crystal  symmetry  theory  γ_surf [J m-2]
GeHfNb(112) surface  Pnma  DFT-r2SCAN  2.19
Fe2Si(0001) surface  P-3m1  DFT-r2SCAN  1.76